Computed values

formula; space group; system; method; result; measured
hexagonal InAlZrC; P-6m2; -; PET-OMat-S (machine-learned potential); frequency of the lowest Γ-point optical mode (negative values denote imaginary frequencies) -26.44 cm⁻¹; -
hexagonal ordered CoSe0.5S0.5; P-6m2; -; PET-OMat-S (machine-learned potential); frequency of the lowest Γ-point optical mode (negative values denote imaginary frequencies) 82.47 cm⁻¹; -
orthorhombic BaSi; Cmcm; -; PET-OMat-S (machine-learned potential); frequency of the lowest Γ-point optical mode (negative values denote imaginary frequencies) 72.45 cm⁻¹; -
rhombohedral ZnGeN2; R3m; at p = 10 GPa; RPBE; frequency of the lowest Γ-point optical mode (negative values denote imaginary frequencies) 106.2 cm⁻¹; -
MoSe2; -; sheet, +0.5% uniaxial strain in its plane, at right angles to a shortest lattice vector; GFN1-xTB (tight binding); frequency of the lowest Γ-point optical mode (negative values denote imaginary frequencies) 139.5 cm⁻¹; -
monoclinic NiPd2HfSi4; Pm; -; PET-OMat-S (machine-learned potential); frequency of the lowest Γ-point optical mode (negative values denote imaginary frequencies) 80.09 cm⁻¹; -
tetragonal ZnAgLa2Sb4; P-4m2; -; PET-OMAD-S (machine-learned potential); frequency of the lowest Γ-point optical mode (negative values denote imaginary frequencies) 36.54 cm⁻¹; -
ThO2; Fm-3m; -2% biaxial strain in the (001) plane; DFT (PBEsol); "frequency of the lowest Γ-point optical mode (negative values denote imaginary frequencies) 303.7 cm⁻¹; mean electronic dielectric constant ε∞ 4.910; long-wavelength index of refraction (isotropic average) 2.216; refractive index difference ne − no 0.038"; "unstrained ThO2 (Fm-3m): electronic permittivity = 4.3 (square of refractive index above lattice frequencies); unstrained ThO2 (thorianite, fluorite type, Fm-3m): refractive index = 2.2 (at 589 nm, natural mineral, index varies)"